Relaxed structures from a DFT study of the reaction NbBr5* → NbBr4* + Br* on Si-terminated NbSi2(10-12) precovered with 5.2 I per nm²

They can include metastable forms and reference structures, such as a clean host or a free molecule. Learned potentials proposed many of the starting structures, and made any amorphous part.

A slab (I8Nb27Si60), relaxed in rev-vdW-DF2 with the first 45 atoms held:
95
Lattice="14.3393 0 0 -4.658 10.7008 0 0 0 27.5" pbc="T T F"
Si 10.837 1.617 6
Si 6.56 2.243 6.037
Si -0.275 5.184 6
Si 9.787 5.81 6.037
Si 2.952 8.751 6
Si -1.325 9.377 6.037
Si 13.782 0.504 6.487
Si 2.67 4.071 6.487
Si 5.897 7.638 6.487
Nb 8.364 0.541 6.881
Si 4.105 1.081 6.863
Nb 11.592 4.108 6.881
Si 7.332 4.648 6.863
Nb 0.479 7.674 6.881
Si 10.559 8.215 6.863
Nb 0.284 2.986 7.313
Nb 3.511 6.553 7.313
Nb 6.738 10.12 7.313
Nb 1.702 0.082 7.744
Nb 4.929 3.648 7.744
Nb 8.156 7.215 7.744
Si 9.119 3.031 7.763
Si -1.993 6.598 7.763
Si 1.234 10.165 7.763
Si 12.238 1.901 8.138
Si 1.126 5.468 8.138
Si 4.353 9.035 8.138
Si 6.803 2.023 8.588
Si 2.526 2.649 8.626
Si 10.03 5.59 8.588
Si 5.753 6.216 8.626
Si -1.082 9.157 8.588
Si 8.981 9.783 8.626
Si 9.748 0.911 9.076
Si -1.364 4.478 9.076
Si 1.863 8.045 9.076
Nb 4.331 0.947 9.47
Si 0.071 1.487 9.451
Nb 7.558 4.514 9.47
Si 3.298 5.054 9.451
Nb 10.785 8.081 9.47
Si 6.525 8.621 9.451
Nb 10.589 3.393 9.901
Nb -0.523 6.96 9.901
Nb 2.704 10.526 9.901
Nb 11.999 0.502 10.346
Si 5.107 3.471 10.307
Nb 0.892 4.071 10.302
Si 8.293 7.006 10.336
Nb 4.121 7.639 10.282
Si -2.778 10.577 10.307
Si 8.205 2.279 10.704
Si 11.457 5.84 10.692
Si 0.343 9.403 10.711
Si 2.696 2.417 11.109
Si 12.84 3.07 11.149
Si 1.736 6.618 11.139
Si 9.061 9.505 11.213
Si 5.961 6.022 11.264
Si 4.955 10.228 11.258
Si 5.853 1.284 11.589
Si 8.954 4.904 11.652
Si -2.113 8.391 11.699
Nb 6.7 8.486 12.048
Nb 0.37 1.458 12.094
Nb 3.53 4.959 12.102
Si -0.625 5.501 12.112
Si 10.285 1.942 12.151
Si 2.498 9.016 12.192
Nb 3.354 0.228 12.4
Nb 6.598 3.794 12.394
Nb 9.854 7.306 12.361
Si 4.349 7.375 12.834
Si 12.359 1.031 12.948
Si 4.3 2.572 12.877
Si 1.153 4.032 12.931
Nb 11.174 4.443 12.863
Nb 0.088 8.043 12.935
Si -3.635 9.786 12.933
Nb 7.953 0.895 12.955
Si 7.561 6.243 13.289
Si -1.047 3.28 13.645
Si 1.952 6.456 13.579
Si -2.159 6.715 13.576
Si 0.997 10.474 13.647
Si 8.896 3.361 13.692
Si 4.45 9.458 13.876
I 1.942 1.469 14.673
I 7.125 9.877 14.669
I 4.883 4.242 14.779
I 10.405 8.453 15.159
I 0.072 9.047 15.723
I 8.478 1.725 15.762
I 7.647 6.119 15.9
I 3.984 8.457 16.223
